Computed values

r2SCAN+rVV10 predicts that the reaction O-H* + Co(iPr-amd)2 → O-Co(iPr-amd)* + HiPr-amd (Co(iPr-amd)2 = bis(N,N'-diisopropylacetamidinato)cobalt) on methylated amorphous SiO2 (a model of SiOCH), with 2.8 Si-CH3 and 1.4 OH per nm² (1.45 nm² cell) (remark: one patch of a glass that a learned potential made; the slab may have a lower form) has a zero-point energy correction to the transition-state energy relative to the separated reactants of 0.01 eV.
r2SCAN+rVV10 gives tricarbonyl(trimethylenemethane)ruthenium adsorbed on a full inhibitor layer of 2,2,6,6-tetramethyl-3,5-heptanedione (enol) (bound by Hthd → C11H19O2* + ½ H2; 1.7 per nm²) on clean TiN (100) facet (supercell area of 1.78 nm²) (remark: not checked against measurements) an E_ads of the molecule (negative = bound) of -0.51 eV.
optB88-vdW//r2SCAN+rVV10 predicts that the reaction [C6H5N]H* + HfCl4 → [C6H5N]HfCl3* + HCl at a full inhibitor layer of aniline (bound by aniline + NH2* → C6H6N* + NH3; 3.8 per nm²), less one molecule per cell, on aminated monoclinic HfO2(001), with 3.8 bridging NH2 and 3.8 bridging OH per nm² (1.06 nm² cell) (remark: not checked against measurements; from a constrained structure, not a true saddle; the slab has a lower form; the true top may be higher) has a saddle-point energy relative to the isolated reactants of -0.51 eV and an activation barrier from the adsorbed state of 1.29 eV.
rev-vdW-DF2//r2SCAN+rVV10 gives the reaction Ru(acac)2(CO)2 → Ru(acac)2(CO)* + CO* (Ru(acac)2(CO)2 = bis(acetylacetonato)dicarbonylruthenium) at a full inhibitor layer of butanethiol (bound by BuSH → C4H9S* + ½ H2; 5.7 per nm²), less one molecule per cell, on bare ruthenium(0001) (supercell area of 1.57 nm²) (remark: not checked against measurements; a product has no bond to the surface, and might desorb; other bonds change too; the inhibitors move aside, over an unknown barrier) a reaction energy to the adsorbed products, relative to the separated reactants of 2.03 eV.
r2SCAN+rVV10 predicts that the reaction Ru(tmm)(CO)3 → C7H5O3Ru* + H* (by C-H scission, on the surface's metal atoms; Ru(tmm)(CO)3 = tricarbonyl(trimethylenemethane)ruthenium) on (110) face of tungsten with a half monolayer of atomic oxygen adsorbed in threefold hollow positions (2×1 periodicity) (supercell area of 1.13 nm²) (remark: this method missed its lab check on barriers; a bond of the adsorbed molecule is much longer than in the gas; a lower, reacted state exists; a structure isn't fully relaxed; the saddle may be that of another motion) has an activation barrier from the adsorbed state of 1.17 eV.